DFT results

* WIr5 (Cmmm): PET-OMAD-S (machine-learned potential) GH 214.8 GPa, modulus of elasticity (Hill average) 533.1 GPa, Voigt-Reuss-Hill Poisson ratio ν_VRH 0.241, speed of sound (longitudinal, polycrystalline) 5.322 km/s, transverse sound velocity vt of the polycrystalline aggregate 3.108 km/s, Debye temperature derived from elastic moduli 423.3 K
* W-Ta-Mo compound W₃Ta₂Mo₇ (Immm): PET-OMAD-S (machine-learned potential) GH 96.84 GPa, modulus of elasticity (Hill average) 258.2 GPa, maximum phonon frequency at Γ (simulation cell) 253.3 cm⁻¹, formation energy referenced to the Fm3̄m phases of WMo₃ and WTa₃ -78.22 meV atom⁻¹, Voigt-Reuss-Hill Poisson ratio ν_VRH 0.333, speed of sound (longitudinal, polycrystalline) 5.266 km/s
* Sr-Mg-Sn compound SrMgSn (Pnma): PET-OMAD-S (machine-learned potential) GH 26.79 GPa, modulus of elasticity (Hill average) 64.38 GPa, Voigt-Reuss-Hill Poisson ratio ν_VRH 0.202, speed of sound (longitudinal, polycrystalline) 4.015 km/s, transverse sound velocity vt of the polycrystalline aggregate 2.454 km/s, Debye temperature derived from elastic moduli 263.5 K
* NaAgGa₂S₄ (sodium silver gallium sulfide) (I4̄): MACE-MPA-0+D3(BJ) (machine-learned potential) GH 15.61 GPa, modulus of elasticity (Hill average) 42.50 GPa, C11 85.62 GPa, C12 47.84 GPa, C13 45.77 GPa, C33 47.08 GPa
* Cu₂CdPbS₂Se₂ (C2): PET-OMAD-S (machine-learned potential) GH 18.17 GPa, modulus of elasticity (Hill average) 49.50 GPa, Voigt-Reuss-Hill Poisson ratio ν_VRH 0.362, speed of sound (longitudinal, polycrystalline) 3.735 km/s, transverse sound velocity vt of the polycrystalline aggregate 1.737 km/s, Debye temperature derived from elastic moduli 204.7 K
* Ag₂AlInO₄ (silver aluminum indium oxide) (C2/m): PET-OMAD-S (machine-learned potential) GH 42.86 GPa, modulus of elasticity (Hill average) 116.4 GPa, maximum phonon frequency at Γ (simulation cell) 642.0 cm⁻¹, formation energy referenced to the R3̄m phases of AgAlO₂ and AgInO₂ 49.53 meV atom⁻¹, Voigt-Reuss-Hill Poisson ratio ν_VRH 0.358, speed of sound (longitudinal, polycrystalline) 5.311 km/s
* Ba-Ru-Rh-Sn compound Ba₂RuRhSn₂ (P4̄m2): PET-MAD-S 1.6 (machine-learned potential) GH 21.61 GPa, modulus of elasticity (Hill average) 54.50 GPa, C11 86.00 GPa, C12 34.63 GPa, C13 22.61 GPa, C33 40.25 GPa
* YScIn₂N₄ (yttrium scandium indium nitride) (I4̄m2): SevenNet-l3i5 (machine-learned potential) GH 83.58 GPa, modulus of elasticity (Hill average) 214.7 GPa, C11 254.4 GPa, C12 99.12 GPa, C13 125.0 GPa, C33 297.4 GPa
* Pb2CaS3 (P-3m1): PET-OMat-S (machine-learned potential) GH 30.38 GPa, modulus of elasticity (Hill average) 76.65 GPa, C11 88.82 GPa, C12 28.77 GPa, C13 40.34 GPa, C33 86.17 GPa
* Ti₂MoWS₂Te₆ (Cm): rVV10 GH 20.11 GPa, modulus of elasticity (Hill average) 51.41 GPa, maximum phonon frequency at Γ (simulation cell) 333.2 cm⁻¹, formation energy referenced to the P3m1 phases of TiMoSTe₃ and TiWSTe₃ -0.668 meV atom⁻¹, Voigt-Reuss-Hill Poisson ratio ν_VRH 0.278
* KNaLiP (potassium sodium lithium phosphide) (R3m): PBEsol GH 11.86 GPa, modulus of elasticity (Hill average) 29.18 GPa, C11 52.58 GPa, C12 12.01 GPa, C13 5.99 GPa, C33 23.19 GPa
* Ca-Pd-Zn-Ga compound CaPdZnGa₂ (I4̄m2): PET-OMat-S (machine-learned potential) GH 13.76 GPa, modulus of elasticity (Hill average) 38.59 GPa, C11 86.69 GPa, C12 41.37 GPa, C13 62.73 GPa, C33 98.36 GPa
* AcInSe₂ (actinium indium selenide) (P2₁/m): MACE-MPA-0+D3(BJ) (machine-learned potential) GH 25.65 GPa, modulus of elasticity (Hill average) 66.67 GPa, transverse sound velocity vt of the polycrystalline aggregate 1.853 km/s, Debye temperature derived from elastic moduli 203.4 K
* Ru-Rh-Pt compound Ru₃Rh₂Pt (P3m1): SevenNet-l3i5 (machine-learned potential) GH 78.32 GPa, modulus of elasticity (Hill average) 214.8 GPa, C11 408.4 GPa, C12 237.2 GPa, C13 194.4 GPa, C33 429.0 GPa
* BaCa₃Se₄ (barium calcium selenide) (Cmmm): SevenNet-l3i5+D3(BJ) (machine-learned potential) GH 24.61 GPa, modulus of elasticity (Hill average) 62.85 GPa, Voigt-Reuss-Hill Poisson ratio ν_VRH 0.277, speed of sound (longitudinal, polycrystalline) 4.341 km/s, transverse sound velocity vt of the polycrystalline aggregate 2.411 km/s, Debye temperature derived from elastic moduli 262.9 K
* W-Mn-Ru-Al compound WMnRuAl (F4̄3m): MACE-MPA-0 (machine-learned potential) GH 94.79 GPa, modulus of elasticity (Hill average) 252.2 GPa, C11 335.7 GPa, C12 204.3 GPa, C44 121.2 GPa, Voigt-Reuss-Hill Poisson ratio ν_VRH 0.331